* NbAu2 in Cmcm, Pt-for-Au substitution, on 1 of 24 sublattice sites: GGA-PBEsol electronic DOS in a window of about ±0.4 eV centered on the Fermi energy 0.618 states/eV per atom
* BaSrNiMoO6 in F-43m: DFT-LDA (remark: doubtful: it includes the strain energy of another functional's geometry) ΔE_f -2.53 eV/atom
* FePt3 in P4/mmm, Zn-for-Fe substitution, on 1 of 8 sublattice sites: r²SCAN electronic DOS in a window of about ±0.4 eV centered on the Fermi energy 0.693 states/eV per atom, spin polarisation in the vicinity of the Fermi level -0.52 %, total spin magnetic moment of the cell 5.019 μB, largest atomic spin magnetic moment 3.542 μB
* MgZrNi2Bi2 in I-42d, (110) surface, 4.4 Å film: HSE computed E_g 0.73 eV